transition-state theory on r2SCAN+rVV10 with PBEsol's prefactor gives a single silver adatom at a close-packed step of Rh(100) (remark: this method missed its lab check on barriers; the program warned about an electronic state; the slab's magnetism may be an artefact) a ledge-diffusion hop rate per path along the step bottom at 25 °C of 1.4e+07 s⁻¹, a ledge-diffusion hop rate per path along the step bottom at 100 °C of 1.6e+08 s⁻¹, a ledge-diffusion hop rate per path along the step bottom at 250 °C of 2.7e+09 s⁻¹ and a ledge-diffusion hop rate per path along the step bottom at 400 °C of 1.3e+10 s⁻¹.